Zr2AtCl5 [Amm2] by r2SCAN+rVV10 -> NN Zr–Cl separation 2.53 angstrom, NN Zr–At separation 2.99 angstrom
TiRhIrZn [F-43m] by r2SCAN -> density of states at the Fermi level with spin-orbit coupling 0.10 per eV per atom, cohesive energy E_c including the spin-orbit interaction 5.26 eV/atom
TlLa5S8 [I-4] by r2SCAN -> electron eff. mass (ab plane) 1.1 m_0, electron effective mass along [001] 1.3 m_0
Mn3CrO8 [P6_3mc] by r2SCAN+U -> on-site magnetic moment m_Mn 2.67 μB, on-site magnetic moment m_Cr 1.81 μB
PdZn5 [Cmmm] by r2SCAN -> elastic shear modulus 38.8 GPa, E 105 GPa, Poisson's ratio (μ) 0.35, density 8.64 g cm⁻³, hydrostatic bulk modulus 119 GPa, universal anisotropic index 2.1
Ca10(CO3)(PO4)6 [P1] by r2SCAN shifted to the HSE06 gap -> direct absorption edge (α = 1 μm⁻¹) 7.52 eV, calculated absorption onset relative to the band gap 0.46 eV, direct absorption edge (α = 10 μm⁻¹) 8.43 eV, α at 589 nm (direct transitions only) 0.00 per μm, theoretical maximum power conversion efficiency of a 0.5 μm thick solar cell from direct absorption 0.0 %
Ca3Ru4Si4 [I-43m] by r2SCAN -> NN Ru–Si separation 2.34 angstrom, NN Ca–Si separation 3.03 angstrom
Ba3V4S13 [C2/c] by r2SCAN+rVV10 -> V/N 26.4 Å3/atom
C13H21NO2S2 [P2_1] by r2SCAN+rVV10 -> average Bader volume of C 9.0 Å³, average Bader volume of H 6.3 Å³, average Bader volume of O 16.6 Å³, average Bader volume of N 12.7 Å³, average Bader volume of S 20.8 Å³
RbGdFeO3 [P2_1/m] by r2SCAN+U -> Fe 3d PDOS per atom integrated over occupied states 6.2, normalized first moment of the occupied Fe 3d projected density of states about the VBM -4.04 eV, O 2p PDOS per atom integrated over occupied states 5.1, normalized first moment of the occupied O 2p projected density of states about the VBM -3.30 eV
ScHf2ZrP4 [P2/m] by r2SCAN -> C46 40.5 GPa
Sc16O15 [R-3m] by r2SCAN -> mean Bader charge on scandium atoms 1.51 e, mean Bader charge on oxygen atoms -1.60 e